Calculated properties

Formula  Symmetry  Case  Theory  Remark  Result  experiment
L12 LiAl3(111) surface  -  11.6 Å film  r2SCAN  doubtful: it includes the strain energy of another functional's geometry  specific surface energy 0.83 J/m²  -
intermetallic CrAu4(110) surface  I4/m  4.6 Å film  RPBE  -  total magnetic moment per atom 0.83 μB per atom  -
PdNiGe2  Pmc21  -  PBE  -  electronic density of states near the Fermi level (within about 0.2 eV) 0.289 states/eV per atom  -
Ga5AsSb4  Imm2  (100) surface, 6.5 Å film  PBE  -  EA 4.49 eV  -
Ge8S4Te3Se  Cm  -  rev-vdW-DF2  -  ΔEf -0.22 eV atom⁻¹  -
Ga2SeS  R3m  -  PBE+D3(BJ)  -  lattice parameter a 3.695 Å; c-axis length 23.46 Å; crystal density 4.499 g/cc; mean NN distance 2.419 Å; mean layer spacing 7.820 Å  -
Bi2Sb4Te9  P1  substitutional P impurity at the Te site (site 3 of 9), 1 in 18  r²SCAN+rVV10  -  calculated largest energy gap near the Fermi level 0.444 eV; calculated energy gap between occupied and unoccupied states 0.000 eV  -
NiTi2  Fm-3m  neutral Ti-on-Ni antisite, 24-atom cell, Ni-rich  PET-OMat-S (machine-learned potential)  -  defect formation energy 2.64 eV  -
CsO3Cl  Pmn21  (100) surface, 6.6 Å film  HSE06@PBE  -  ionization potential 7.44 eV  -
SnSSe  C2  substitutional As impurity at the Se site (site 2 of 2), 1 in 8  PW91  -  total magnetization of the cell 0.945 μB; largest atomic spin magnetic moment 0.183 μB  -
orthorhombic PtSi  Pnma  (010) surface, 5.5 Å film  LDA  -  electronic density of states near the Fermi level (within about 0.4 eV) 0.425 states/eV per atom  -
silica  P6222  -  PBE  doubtful: it includes the strain energy of another functional's geometry  ΔEf -2.59 eV atom⁻¹  SiO2 (alpha, P3121): formation enthalpy = -910.94 kJ/mol (298 K)
CoTe2  P-3m1  sheet, 1 layer  PBE  -  workfunction 4.90 eV  -
SiGe  P-3m1  -  HSE06  -  calculated lowest direct band-gap energy E_dir 0.677 eV  -
CdSnS3 (cadmium tin sulfide)  R3m  atomically thin sheet, 2 layers  PBE+D3(BJ)  -  cleavage energy Ecl 0.48 J/m²  -
Pb6SeSTe4  Cmmm  -  PBEsol  -  mean nearest-neighbour (NN) distance of sulfur for a coordination number of 6 3.080 Å  -
Cr3S4-type triiron tetraselenide(010) surface  -  6.8 Å film  PBE  -  total magnetic moment per atom 0.67 μB per atom  -
WMoSe3Te  Pmn21  -  PET-OMAD-S+D3(BJ) (machine-learned potential)  -  ΔEf -0.51 eV atom⁻¹  -
pyrite palladium diselenide(110) surface  -  9.0 Å film  PBE  -  electronic density of states near the Fermi level (within about 0.2 eV) 0.557 states/eV per atom  -
PdTa2S4Se2  C2/m  -  PBE+D3(BJ)  -  lattice parameter a 11.80 Å; lattice constant b 3.268 Å; c-axis length 9.989 Å; crystal density 7.136 g/cc; mean NN distance 2.439 Å; interaxial angle β in the conventional cell 114.3 deg  -
TiTaGe2Si2  F222  -  PBEsol  -  average volume per atom 14.9 Å³/atom  -
B1 scandium phosphide  -  -  PBEsol  -  electronic density of states near the Fermi level (within about 0.2 eV) 0.132 states/eV per atom  -
Rb2Pd3Se4 (rubidium palladium selenide)  Fddd  (010) slab, 5.5 Å film  PBEsol  -  mean NN distance 2.618 Å; slab thickness d between the centres of the outermost atoms 3.843 Å; minimum atomic pair distance r_min 2.365 Å  -
scandium  Fm-3m  substitutional Hf dopant, 1 in 27  r²SCAN+SOC  -  substitution energy E_sub 0.07 eV  -